First-principles data

Calculations on NiSnC (F-43m) with MACE-MPA-0 (machine-learned potential) (remark: without LO-TO splitting) yield a highest phonon wavenumber at q = 0 (without LO–TO splitting) of 249 cm⁻¹.

Calculations on NbMo3S8 (P-6m2) (+3% biaxial strain in the (0001) plane) with PBE+D3(BJ) yield a strain energy of 24.17 meV/atom and a half-trace of the in-plane stress tensor (compression negative) of 7.294 GPa.

Calculations on Pt3PdGe2Si2 (#6) (+1.6% uniaxial deformation along [001]) with LDA yield a calculated band-gap energy of 0.00 eV.

With PBEsol, we obtain for ordered Ga0.75Al0.25As (#25) a volume per atom of 23.0 A^3/atom.